{"formula": "Ta3Al2C", "sg": "P4132", "case": "(111) surface, ending in 3 Al over 3 Ta", "xc": "DFT (r2SCAN)", "work function [eV]": 4.4}
{"formula": "orthorhombic Ti₃Rh₂Pt", "sg": "Cmmm", "case": "(110) facet, top layer Ti, then Rh, Ti and Pt", "xc": "DFT (r2SCAN)", "work function [eV]": 3.9}
{"formula": "CaYAu2Ga4", "sg": "Amm2", "case": "(100) surface, ending in Ga over Ga and YAu", "xc": "DFT (r2SCAN)", "work function [eV]": 4.3}
{"formula": "CuCr2Se4", "sg": "Fd-3m", "case": "(110) surface, ending in CuCrSe2 over Se", "xc": "DFT (r2SCAN)", "work function [eV]": 5.5}
{"formula": "HfMn6Sn6", "sg": "P6/mmm", "case": "(10-11) surface, ending in 2 Sn over 3 Mn", "xc": "DFT (r2SCAN)", "work function [eV]": 4.4}
{"formula": "orthorhombic W₃B", "sg": "Cmcm", "case": "(001) facet, top layer WB, then W", "xc": "DFT (r2SCAN)", "work function [eV]": 4.3}
{"formula": "cubic Ni₂HfGa", "sg": "Fm3̄m", "case": "(100) facet, top layer half a plane of Ni, then HfGa", "xc": "DFT (r2SCAN)", "work function [eV]": 4.3}
{"formula": "Pd3Ag2S", "sg": "P4132", "case": "(100) surface, ending in PdAg over PdS", "xc": "DFT (r2SCAN)", "work function [eV]": 4.8}
{"formula": "BaCaZn2Ge2", "sg": "P-3m1", "case": "(0001) surface, ending in half a plane of Ba over Ge", "xc": "DFT (r2SCAN)", "work function [eV]": 1.6}
{"formula": "cubic CmPt₂", "sg": "Fd3̄m", "case": "(100) facet, top layer 2 Pt, then Cm", "xc": "DFT (r2SCAN)", "work function [eV]": 4.4}
{"formula": "cubic AlCr₅Se₈", "sg": "F4̄3m", "case": "(111) facet, top layer half a plane of Cr, then Al", "xc": "DFT (r2SCAN)", "work function [eV]": 4.7}
{"formula": "La7GaBi2N2", "sg": "I4/mmm", "case": "(001) surface, ending in La over Bi", "xc": "r2SCAN+rVV10", "work function [eV]": 2.6}
{"formula": "V7Ge", "sg": "I4/mmm", "case": "(001) surface, ending in VGe over 2 V", "xc": "DFT (r2SCAN)", "work function [eV]": 3.4}
{"formula": "cubic ordered AlSb₀.₇₅As₀.₂₅", "sg": "P4̄3m", "case": "(210) facet, top layer half a plane of Al, then Al and SbAs", "xc": "r2SCAN+rVV10", "work function [eV]": 4.5}
{"formula": "rutile NbO₂", "sg": "P4₂/mnm", "case": "(001) facet, top layer half a plane of NbO₂, then NbO₂", "xc": "DFT (r2SCAN)", "work function [eV]": 3.4}
{"formula": "cubic NiCo₅S₈", "sg": "F4̄3m", "case": "(100) facet, top layer half a plane of Ni, then 2 S", "xc": "DFT (r2SCAN)", "work function [eV]": 5.5}
{"formula": "TiRh4Zn2Al", "sg": "P4/mmm", "case": "(101) surface, ending in half a plane of Zn over 2 Rh", "xc": "DFT (r2SCAN)", "work function [eV]": 4.4}
{"formula": "CaSi3", "sg": "I4/mmm", "case": "(100) surface, ending in 4 Si over Si", "xc": "DFT (r2SCAN)", "work function [eV]": 4.0}
{"formula": "rhombohedral Sm₂Co₅Ga₂", "sg": "R3̄m", "case": "(101̄1) facet, top layer Sm, then Co", "xc": "DFT (r2SCAN)", "work function [eV]": 2.9}
{"formula": "orthorhombic Ti₃AlO", "sg": "Cmcm", "case": "(010) facet, top layer 2 Ti, then 2 Al", "xc": "DFT (r2SCAN)", "work function [eV]": 3.5}
{"formula": "tetragonal Ca₁₁Bi₁₀", "sg": "I4/mmm", "case": "(101) facet, top layer half a plane of Ca, then 2 Bi", "xc": "r2SCAN+rVV10", "work function [eV]": 3.8}
{"formula": "ScMn6Sn6", "sg": "P6/mmm", "case": "(10-10) surface, ending in ScMn2Sn2 over 2 Sn", "xc": "DFT (r2SCAN)", "work function [eV]": 4.0}
{"formula": "monoclinic ordered GeTe₀.₅Se₀.₅", "sg": "Pm", "case": "(001) facet, top layer Te, then Ge", "xc": "r2SCAN+rVV10", "work function [eV]": 4.4}
{"formula": "orthorhombic Sr₂Pd₃P₃", "sg": "Immm", "case": "(116) facet, top layer 2 P, then Pd", "xc": "DFT (r2SCAN)", "work function [eV]": 3.5}
{"formula": "tetragonal SrAu₄Al₈Si", "sg": "P4mm", "case": "(001) facet, top layer Au, then 2 Al, Au, 2 Al, Au and 2 Al", "xc": "DFT (r2SCAN)", "work function [eV]": 4.3}
{"formula": "YbCu4Cd", "sg": "F-43m", "case": "(100) surface, ending in Yb over 2 Cu", "xc": "DFT (r2SCAN)", "work function [eV]": 2.6}
{"formula": "hexagonal Sr₂Pt₃In₄", "sg": "P6̄2m", "case": "(101̄0) facet, top layer PtIn, then Sr", "xc": "DFT (r2SCAN)", "work function [eV]": 3.2}
{"formula": "tetragonal TiTaC₂", "sg": "P4/mmm", "case": "(001) facet, top layer TiC, then TaC", "xc": "DFT (r2SCAN)", "work function [eV]": 4.0}
{"formula": "orthorhombic Y₃Mg₂Au₃In", "sg": "Amm2", "case": "(131) facet, top layer MgAu, then Y", "xc": "DFT (r2SCAN)", "work function [eV]": 3.8}
{"formula": "cubic LaCu₃Ru₄O₁₂", "sg": "Im3̄", "case": "(110) facet, top layer 2 O, then O", "xc": "DFT (r2SCAN)", "work function [eV]": 4.5}
{"formula": "Co2CrAl", "sg": "Fm-3m", "case": "(100) surface, ending in 2 Co over CrAl", "xc": "DFT (r2SCAN)", "work function [eV]": 4.4}
{"formula": "anti-Th3P4-type La₄Bi₃", "case": "(110) facet, top layer half a plane of La, then Bi", "xc": "r2SCAN+rVV10", "work function [eV]": 2.7}